Formula & Symmetry & System & Theory & Remark & Result \\
\hline
the aqueous conversion of [Sn(C2O4)(OH)2(H2O)2] (octahedral, singlet, ligand bound by 2 carboxyl O) to [Sn(C2O4)(OH)2(H2O)3] (pentagonal bipyramidal, singlet, ligand bound by 2 carboxyl O) & - & balanced by liquid water; ligand, in any protonation state: oxalate & ωB97M-V/SMD//B3LYP-D4 with no outer waters & not checked against measurements & ΔG°(25 °C) 15.2 kJ/mol \\
gas-phase ion-pair formation e⁻ + SiCl2(OMe2) → SiCl(OMe2)⁺ + Cl⁻ + e⁻ & - & - & CCSD(T)//ωB97X-D3(BJ) & not checked against measurements & thermodynamic threshold energy at 0 K 6.70 eV \\
interstitial H near the a-Al2O3/a-SiO2 interface & - & 1.5 Å into the amorphous SiO2 from interface 2, bonded to 1 O at charge +1, bonded to 1 Al at charge -1 & HISS & one site in one model; the H stays a proton, with its electrons on the stack's own atoms; the same calculation in HSE06 missed its lab check & effective electron correlation energy, U_eff, of the defect in charge state 0 -2.77 eV \\
SiI2 adsorbed on Ni-terminated δ-Ni2Si(100) (axes b < a < c) & - & - & detailed balance with unit sticking on RPBE//rev-vdW-DF2 & the same calculation in rev-vdW-DF2 missed its lab check on binding energies; a bond is so stretched that an adsorbate may be little more than its pieces & log10(kd/s⁻¹) for desorption at 200 °C -7.4; log10(kd/s⁻¹) for desorption at 300 °C -3.2; log10(kd/s⁻¹) for desorption at 400 °C -0.2 \\
hafnium substituted for one silicon atom 2.6 Å beneath the silicon-terminated (011) surface of RhSi with the MnP-type structure & - & axes b < a < c & BEEF-vdW on rescaled rev-vdW-DF2 geometries & the same calculation in rev-vdW-DF2 missed its lab check on pure metals; reference state: a whole plane shifted sideways, so it may depend on the slab's size & segregation energy E_seg with respect to the same type of site at a depth of 4.2 Å (negative if this site is favoured) -1.00 eV \\
amorphous InGaZnO4 of low density (4.75 g/cm³) & - & O atom (bonded to 1 In, 1 Ga and 1 Zn; 3.79 Å from the defect) at interstitial H (charge -1; as a hydroxyl; nearest metals In at 2.6 Å, Zn at 2.7 Å, In at 2.7 Å, Ga at 3.0 Å and Ga at 3.1 Å) & r2SCAN meta-GGA & such values missed their lab check; a learned potential made the glass; metals trap two of the electrons, and in HSE06 such forms are almost never as stable as charge +1 & nuclear quadrupole coupling constant C_Q of ¹⁷O 4.99 MHz; electric field gradient asymmetry parameter 0.62 \\
MgO & Fm-3m, cubic & in shear on (110) along [001], other stresses relaxed & r2SCAN meta-GGA & past the first instability in r2SCAN & strain energy at 31.5% shear strain 461.9 meV/atom; strain energy at 33.8% shear strain 529.5 meV/atom; strain energy at 35% shear strain 567.7 meV/atom; strain energy at 36.8% shear strain 623.0 meV/atom; strain energy at 38.5% shear strain 676.0 meV/atom \\
Ce-substituted Pca2₁ HfO2, 6.25% of cation sites & - & (111) film at +3% biaxial strain, one quasi-random Hf30Ce2O64 cell, uniform polarization reversal with the polar and spacer layers swapping roles & r2SCAN meta-GGA & the same calculation in r2SCAN+rVV10 missed its lab check; real films switch at far lower fields & homogeneous-switching coercive field from the path's steepest slope, forward 9.6 MV/cm; intrinsic coercive field from the maximum slope of the switching path, backward 9.9 MV/cm \\
H3SiNMe2 adsorbed on the clean Ni(111) surface & - & coverage 1.20 per nm², reacted: split into SiC2H8N (on Ni) and H (on Ni), 1 Si-H bond opened & r²SCAN+rVV10 & - & total Bader charge of the atoms originally in the adsorbate -0.01 e; change in work function on adsorption (ΔΦ) -1.00 eV; absolute value of the Hirshfeld magnetic moment on the adsorbate 0.04 μB \\
gas-phase ligand exchange Mo(CH2CHCH2)Cp(CO)2 + AlCl3 → Mo(CH2CHCH2)Cl(CO)2 + AlCpCl2 & - & - & ωB97X-D3(BJ) & - & 298 K reaction entropy at 1 bar 40.3 J/(mol K); ΔZPE of reaction -3.3 kJ/mol \\
Ga on B's site in free-standing monolayer h-BN & - & - & HSE06 hybrid DFT & such values missed their lab check & charge-state transition level (−/0) referenced to the VBM 4.42 eV; absolute (0/-1) transition level (vacuum level = 0) -2.15 eV \\
adlayer of dmbd on Ru(10-11) & - & 1.59 nm² cell, dmbd: 2,3-dimethylbutadiene & rev-vdW-DF2 & not checked against measurements & mean adsorption energy (per adsorbate, negative for favorable adsorption) at a surface density of 0.6 nm⁻² -2.75 eV; mean adsorption energy (per adsorbate, negative for favorable adsorption) at a surface density of 1.3 nm⁻² -2.65 eV; mean adsorption energy (per adsorbate, negative for favorable adsorption) at a surface density of 1.9 nm⁻² -2.59 eV; mean adsorption energy (per adsorbate, negative for favorable adsorption) at a surface density of 2.5 nm⁻² -2.52 eV; mean adsorption energy (per adsorbate, negative for favorable adsorption) at a surface density of 3.2 nm⁻² -1.95 eV; mean adsorption energy (per adsorbate, negative for favorable adsorption) at a surface density of 3.8 nm⁻² -1.55 eV \\